First-principles data

formula & system & theory & remark & ground-state IAO charge of Hf [e] \\
\hline
o-Hf$_{0.5}$Zr$_{0.5}$O$_{2}$(100)/a-Al$_{2}$O$_{3}$ heterostructure & Hf atom (bonded to 7 O at 2.02 to 2.28 Å; 6.4 Å into the orthorhombic Hf0.5Zr0.5O2 from the interface) in a stack & HSE06 & one small model of the interface; the alloy is an ordered stand-in & 1.55 \\
o-Hf$_{0.5}$Zr$_{0.5}$O$_{2}$(100)/a-SiO$_{2}$ heterostructure & Hf atom (bonded to 6 O at 2.04 to 2.30 Å; 0.9 Å into the orthorhombic Hf0.5Zr0.5O2 from the interface) in a stack & HSE06 & one small model of the interface; the alloy is an ordered stand-in & 1.65 \\
HfO$_{2}$ on InP(001) with In termination & Hf atom (bonded to 7 O at 2.07 to 2.34 Å; 3.8 Å into the amorphous HfO2 from the interface) in a stack & HSE06 & one small model of the interface & 1.56 \\
monoclinic HfO$_{2}$(001) film on an amorphous SiO$_{2}$ substrate & Hf atom (bonded to 6 O at 2.00 to 2.67 Å and 1 H at 2.15 Å; bonded to the added H; 1.2 Å into the monoclinic HfO2 from the interface) at an O vacancy with added 2 H (charge +2; 0.1 Å into the monoclinic HfO2 from the interface) in a stack & HSE06 & one small model of the interface & 1.53 \\
(001)Ge/HfO$_{2}$ structure & Hf atom (bonded to 7 O at 2.06 to 2.23 Å; 5.6 Å into the amorphous HfO2 from the interface) in a stack & HSE06 & one small model of the interface & 1.59 \\
amorphous Al$_{2}$O$_{3}$ capped with amorphous HfO$_{2}$ & Hf atom (bonded to 5 O at 2.03 to 2.31 Å; 2.1 Å from the defect's centre; 2.8 Å into the amorphous HfO2 from the interface) at an O vacancy (charge -1; spin moment 1 μB; 1.7 Å into the amorphous HfO2 from the interface) in a stack & HSE06 & one small model of the interface; includes a wider rearrangement of the stack & 1.21 \\
amorphous InGaZn$_{4}$O$_{7}$ capped with amorphous HfO$_{2}$ & Hf atom (bonded to 7 O at 2.04 to 2.63 Å; 3.1 Å into the amorphous HfO2 from the interface) in a stack & HSE06 & one small model of the interface & 1.43 \\
amorphous In$_{3}$GaZn$_{2}$O$_{8}$ capped with amorphous HfO$_{2}$ & Hf atom (bonded to 5 O at 1.92 to 2.14 Å; 4.0 Å into the amorphous HfO2 from the interface) in a stack & HSE06 & one small model of the interface & 1.54 \\